At the r2SCAN+rVV10 level, antimony incorporated on the tellurium sublattice (Sb_Te) (site 4 of 7) in WMo3SeTe7 (P3m1, no. 156) (14.3% Sb-doped) (remark: doubtful: the moment doesn't fit the electron count, so bands are partly filled on this k-mesh) shows a net spin magnetisation per cell of 0.532 μ_B and a maximum atom-resolved spin moment of 0.319 μ_B.